Li2TaNbO6 (R3) / mBJ / hole effective mass m_h* harmonically averaged over directions 2.540 m₀
InGaAl2N4 (P-42m) / LDA / hole effective mass m_h* harmonically averaged over directions 0.516 m₀
SnSiO4 (C2) / r2SCAN / hole effective mass m_h* harmonically averaged over directions 2.032 m₀
YSc2GaN4 (R-3m) / WC / hole effective mass m_h* harmonically averaged over directions 0.575 m₀
BeCdNCl (P3m1) / PBEsol (remark: doubtful) / hole effective mass m_h* harmonically averaged over directions 0.417 m₀
GeSiO4 (P21) / GLLB-SC (remark: doubtful) / hole effective mass m_h* harmonically averaged over directions 3.419 m₀
BaSrZr2O6 (Amm2), -1.2% uniaxial strain parallel to [001] / PBEsol (remark: doubtful) / hole effective mass m_h* harmonically averaged over directions 1.269 m₀
Mg2Cd4Se3Te3 (P3m1) / optB88-vdW / hole effective mass m_h* harmonically averaged over directions 0.265 m₀
Pb2Cd3S4Se (Imm2), (001) in-plane biaxial strain of +1.5%, no out-of-plane cell relaxation / rev-vdW-DF2 / hole effective mass m_h* harmonically averaged over directions 0.913 m₀
Bi2Te2S, two-dimensional crystal, uniaxial ε = +1.2% along the shortest lattice translation / PW91 / hole effective mass m_h* harmonically averaged over directions 0.331 m₀
SnGeSi2O8 (Imm2) / PBEsol / hole effective mass m_h* harmonically averaged over directions 1.314 m₀
Sr2HfPbO6 (Amm2), with the lattice vectors of Sr2HfTiO6 / PBE (remark: doubtful) / hole effective mass m_h* harmonically averaged over directions 1.271 m₀